With HSE12, we obtain for the (11-20) surface of MgNi4P2 [R-3m] (9.4 Å film) (remark: doubtful: it includes the strain energy of another functional's geometry) a surface energy per unit area of 1.5 J m-2.

Calculations on a (001)-oriented surface of AuSnSb [P213] (13.3 Å thick film) with GGA-PBEsol yield a surface energy per unit area of 0.5 J m-2.

Calculations on a (10-10)-oriented surface of Rh2In2Sn [P-3m1] (11.5 Å thick film) with r²SCAN yield a surface energy per unit area of 1.4 J m-2.

Calculations on a (11-20)-oriented surface of PtCu2 [P-3m1] (5.3 Å thick film) with GGA-PBEsol yield a surface energy per unit area of 2.1 J m-2.

With MACE-MPA-0 (machine-learned potential), we obtain for the (110) surface of TiNi4 [I4/m] (11.9 Å film) a surface energy per unit area of 2.4 J m-2.

With SCAN+rVV10, we obtain for the (110) surface of Nb5S2 [I4/mmm] (9.5 Å film) (remark: doubtful: it includes the strain energy of another functional's geometry) a surface energy per unit area of 1.8 J m-2.

With HSEsol+SOC, we obtain for a (100)-oriented surface of RbMgSb [P4/nmm] (17.0 Å thick film) (remark: doubtful: it includes the strain energy of another functional's geometry) a surface energy per unit area of 0.4 J m-2.

Calculations on a (10-10)-oriented surface of MgAgCl3 [P-31m] (5.7 Å thick film) with PET-OMat-S (machine-learned potential) yield a surface energy per unit area of 0.2 J m-2.

Calculations on a (001)-oriented surface of Pd7ZnSb2As2 [I4/mmm] (14.9 Å thick film) with r²SCAN (remark: doubtful: it includes the strain energy of another functional's geometry) yield a surface energy per unit area of 1.1 J m-2.

Calculations on the (010) surface of LiLa2SbO6 [P21/c] (11.5 Å film) with vdW-DF-cx (remark: doubtful: it includes the strain energy of another functional's geometry) yield a surface energy per unit area of 1.5 J m-2.

Calculations on a (110)-oriented surface of Ta5Fe [P4/mmm] (9.0 Å thick film) with BEEF-vdW (remark: doubtful: it includes the strain energy of another functional's geometry) yield a surface energy per unit area of 2.6 J m-2.

Calculations on a (100)-oriented surface of LaPdGa2Si [Imm2] (6.3 Å thick film) with r²SCAN yield a surface energy per unit area of 1.2 J m-2.

Calculations on a (110)-oriented surface of PtNi2CuAl4 [P4mm] (10.3 Å thick film) with SG4 (remark: doubtful: it includes the strain energy of another functional's geometry) yield a surface energy per unit area of 1.6 J m-2.

With GGA-PBEsol, we obtain for a (100)-oriented surface of Cu2NiAsS4 [I-42m] (10.4 Å thick film) a surface energy per unit area of 0.6 J m-2.

Calculations on a (110)-oriented surface of Nb5In [P4/mmm] (9.6 Å thick film) with optB88-vdW (remark: doubtful: it includes the strain energy of another functional's geometry) yield a surface energy per unit area of 2.0 J m-2.

With r²SCAN, we obtain for a (110)-oriented surface of Sr5N2Se2 [C2/m] (9.2 Å thick film) a surface energy per unit area of 0.6 J m-2.